Q: What does HSE06 on r²SCAN geometries give for cleavage along a (111) plane doped with Ge at Si sites in cubic silicon (space group Fd-3m, #227) (7.8 Ge atoms/nm² (1 per primitive in-plane cell), charge-neutral supercell, cleaved between atomic layers 2.36 Å apart) (remark: not checked against measurements)?
A: The relaxed ΔW_sep per Ge atom (bulk-to-surface E_seg, negative if embrittling) is -0.16 eV, the relative change in relaxed work of separation with respect to the pure crystal is -6.4 % and the relaxed cleavage energy (sum over both faces) is 3.00 J/m2.